Calculated properties

Task: estimate the rev-vdW-DF2 result for VSnSSe3 in P3m1 (on the lattice of VPtSSe3).
Answer: mean distance to the closest neighbouring atom 2.549 angstrom and mean bond length between the Sn site and its 6 nearest neighbours 2.659 angstrom

Q: What does PBE+D3(BJ) give for TaMoS₄ in Pm (under biaxial strain of +2.4% in the (001) plane, other dimensions fixed)?
A: The mean distance to the closest neighbouring atom is 2.439 angstrom, the d_min(Mo–first shell) is 2.433 angstrom and the distance from Mo to its farthest first-shell neighbor is 2.438 angstrom.

Q: What does GGA-PBE give for La₂NiLiSb₄ in P-4m2 (under biaxial strain of +2% in the (100) plane, other dimensions fixed)?
A: The mean distance to the closest neighbouring atom is 2.950 angstrom, the d_min(Ni–first shell) is 2.633 angstrom and the distance from Ni to its farthest first-shell neighbor is 2.655 angstrom.

Q: What does r²SCAN give for rhodplumsite (Rh₃Pb₂S₂) (keeping the Rh₃Pb₂Se₂ lattice)?
A: The mean distance to the closest neighbouring atom is 2.498 angstrom and the mean bond length between the S site and its 3 nearest neighbours is 2.328 angstrom.

Q: What does GGA-PBEsol give for PdPtP in P-62m (keeping the PdNiP lattice)?
A: The mean distance to the closest neighbouring atom is 2.311 angstrom and the mean bond length between the Pt site and its 12 nearest neighbours is 2.590 angstrom.

Q: What does GGA-PBE give for Al2PAs in Pm (+1.6% uniaxial strain along [010], other dimensions held)?
A: The mean distance to the closest neighbouring atom is 2.422 angstrom, the d_min(As–first shell) is 2.453 angstrom and the distance from As to its farthest first-shell neighbor is 2.487 angstrom.

Task: estimate the GGA-PBEsol result for In2AuGaP4 in Pmm2 (+2.4% biaxial strain in the (100) plane, other dimensions held).
Answer: mean distance to the closest neighbouring atom 2.442 angstrom, d_min(Ga–first shell) 2.403 angstrom and distance from Ga to its farthest first-shell neighbor 2.420 angstrom

Task: estimate the GGA-PBEsol result for alpha-cristobalite SiO2 in P41212 (+1.5% biaxial strain in the (001) plane, other dimensions held).
Answer: mean distance to the closest neighbouring atom 1.620 angstrom, d_min(Si–first shell) 1.620 angstrom and distance from Si to its farthest first-shell neighbor 1.620 angstrom

Q: What does GGA-PBE give for BaCuNiSb₂ in I-4m2 (keeping the BaCuNiAs₂ lattice)?
A: The mean distance to the closest neighbouring atom is 2.679 angstrom and the mean bond length between the Sb site and its 4 nearest neighbours is 2.506 angstrom.

Q: What does GGA-PBEsol give for Ge₃Sn in Fm-3m (keeping the Ni₃Sn lattice)?
A: The mean distance to the closest neighbouring atom is 2.531 angstrom and the mean bond length between the Ge site and its 8 nearest neighbours is 2.531 angstrom.

Q: What does GGA-PBE give for WVO₄ in Cmmm ([010] axis strained by +1%, remaining dimensions unchanged)?
A: The mean distance to the closest neighbouring atom is 1.976 angstrom, the d_min(O–first shell) is 1.942 angstrom and the distance from O to its farthest first-shell neighbor is 2.030 angstrom.

Q: What does GGA-PBE give for Ge₃SiO₈ in Cmmm (under biaxial strain of +1.5% in the (100) plane, other dimensions fixed)?
A: The mean distance to the closest neighbouring atom is 1.863 angstrom, the d_min(O–first shell) is 1.821 angstrom and the distance from O to its farthest first-shell neighbor is 1.988 angstrom.